Calculated properties

| crystal | case | method | remark | result |
|---|---|---|---|---|
| amorphous SiO2 (4.1 F nm⁻²) | ligand transfer F* + Zn(CH3)2 → CH3* + ZnF(CH3), which hands CH3 to a top Si atom (originally bonded to 3 O and 1 F), cell area 1.45 nm² | transition-state theory on RPBE//r²SCAN+rVV10 | r2SCAN+rVV10 missed its lab check on barriers; one patch of a glass that a learned potential made; the surface is metastable, as it has a lower form | common logarithm of the reaction frequency per free site in s⁻¹ at 150 °C, gas supplied at 1 Torr -20.5; common logarithm of the reaction frequency per free site in s⁻¹ at 250 °C, gas supplied at 1 Torr -16.3; common logarithm of the reaction frequency per free site in s⁻¹ at 350 °C, gas supplied at 1 Torr -13.4 |
| hydrogen-passivated Ge(100)-2×1 surface with one hydrogen atom on each dimer atom | etch step (*Ge)2(*GeH)Ge(OH) + HF(g) → (*Ge)(*GeH)GeF(OH) + *GeH (HF breaking the Ge-Ge back bond), in-plane cell area of 1.28 nm² | transition-state theory on HSE06-D3(BJ)//r²SCAN+rVV10 | r2SCAN+rVV10 missed its lab check on barriers | decadic logarithm of the barrier-crossing frequency per vacant site in s⁻¹ from the gas at 1 Torr and 25 °C -19.8; decadic logarithm of the barrier-crossing frequency per vacant site in s⁻¹ from the gas at 1 Torr and 250 °C -10.3; decadic logarithm of the barrier-crossing frequency per vacant site in s⁻¹ from the gas at 1 Torr and 600 °C -5.1; log10 of the rate constant in s⁻¹ for reaction from the adsorbed state at 25 °C -19.1; log10 of the rate constant in s⁻¹ for reaction from the adsorbed state at 250 °C -5.6; log10 of the rate constant in s⁻¹ for reaction from the adsorbed state at 600 °C 1.6 |